Calculated properties

- amorphous SiO2 surface carrying 4.1 × 10¹⁴ OH/cm², band of the Si-H stretch of SiH3 bonded to O (the higher in wavenumber of 2 such; 2 modes per cell) at the reacting site after the step O-H* + SiH3(NiPr2) → O-SiH3* + HNiPr2, 1.5 nm² surface cell: GGA-PBEsol (remark: such values missed their lab check in r2SCAN+rVV10; one small patch, and a learned potential made the glass; the product may have lower forms) mean harmonic wavenumber weighted by IR intensity 2188 cm⁻¹
- adsorbate-free β-Si3N4(0001), surface Si atom (bonded to 3 N, and to O of the adsorbate; 0.2 Å below the adsorbate-free surface's top heavy atom) beside intact adsorbed acetic acid, 0.67 nm⁻² coverage: r2SCAN ΔSCF on r2SCAN+rVV10 geometries (remark: its lab check passed, but had no case like this; the surface is metastable, as it has a lower form; at best metastable, as a reacted form is lower) Si 2p3/2 BE (vs. E_vac of the adsorbate-free surface, one-point calibration to experiment) 106.58 eV, silicon 2p3/2 core-electron binding energy shift (ΔCEBE) from the same level in the substrate -0.23 eV, ΔBE_initial(Si 2p3/2) vs. substrate peak -0.42 eV, Si 2p3/2 final-state shift vs. the substrate line 0.19 eV
- one Ca atom on defect-free freestanding single-layer 1H-MoTe2, at the saddle point for penetration through the sheet: r2SCAN+rVV10 distance of the atom from the monolayer mid-plane 1.31 Å, QTAIM charge of Ca 1.30 e, Hirshfeld-partitioned spin magnetization on Ca 0.07 μ_B, total spin magnetic moment 0 μ_B, nearest-neighbor Ca–Te distance 2.69 Å, nearest-neighbor Ca–Mo distance 2.98 Å
- gas-phase reaction La(Me-amd)3 + H2O → La(OH)(Me-amd)2 + HMe-amd, Me-amd: N,N'-dimethylacetamidinato: ωB97M-V//PBE0-D3(BJ) (remark: not checked against measurements) molar enthalpy of reaction, Δ_rH_m, at 298 K 4.7 kJ/mol, Gibbs free energy of reaction at 298 K and 1 bar -1 kJ/mol, Gibbs free energy of reaction at 500 K and 1 bar -8 kJ/mol, Gibbs free energy of reaction at 700 K and 1 bar -15 kJ/mol
- gaseous PHF2, name: difluorophosphine: CCSD(T)//ωB97X-D3(BJ) vertical ionization potential 11.01 eV
- gaseous GeMe3(SMe), name: (methanethiolato)trimethylgermane: binary-encounter-Bethe (BEB) theory on Hartree-Fock orbitals with an ωB97M-V threshold (remark: not checked against measurements) Maxwellian electron-impact ionization rate coefficient at Te = 2 eV 6.6e-16 m³/s, Maxwellian electron-impact ionization rate coefficient at Te = 3 eV 4.6e-15 m³/s, Maxwellian electron-impact ionization rate coefficient at Te = 5 eV 2.8e-14 m³/s, Maxwellian electron-impact ionization rate coefficient at Te = 10 eV 1.4e-13 m³/s
- the aqueous equilibrium [Ga(OH)2(H2O)4]⁺ ⇌ [Ga(OH)3(H2O)2] + H2O + H⁺: ωB97M-V/SMD//B3LYP-D4 with 12 explicit outer waters plus a DLPNO-CCSD(T) correction found without them (remark: the same calculation in ωB97M-V/SMD missed its lab check; the method's mean absolute error on like measurements is 1.9 log units) −log Ka at 25 °C 3.4
- clean C54 TiSi2(001) versus amorphous HfO2 with 6.7 OH groups per nm², initial uptake of MoO2Cl2 after the inhibitor 3-hexyne (100 Pa; a layer with a one-molecule gap in each cell wherever it stays), precursor pressure of 10 Pa: transition-state theory on r2SCAN+rVV10 (no better than guessing on published processes) (remark: this method missed its lab check on sticking probabilities; first steps on ideal surfaces, not a film's selectivity; one patch of a glass that a learned potential made; the slab has a lower form; this approach missed its lab check on selectivity; uptake on TiSi2(001) may be too high) orders of magnitude in uptake-rate ratio, TiSi2(001) over HfO2, at 250 °C 0.0, orders of magnitude in uptake-rate ratio, TiSi2(001) over HfO2, at 400 °C 0.0, orders of magnitude in uptake-rate ratio, TiSi2(001) over HfO2, at 550 °C 0.0